Computed values

RbAcS$_{2}$ (R-3m), P dopant on a S site (PS) / the study of a defect (r²SCAN, against HSE06's band edges) / photon energy at the emission maximum 1.34 eV / classical capture barrier height in the configuration coordinate diagram 0.72 eV
Hg$_{3}$S$_{2}$F$_{2}$ (I2$_{1}$3), O dopant on a F site (OF) / the study of a defect (r²SCAN, against HSE06's band edges) / photon energy at the emission maximum 1.14 eV / classical capture barrier height in the configuration coordinate diagram 0.56 eV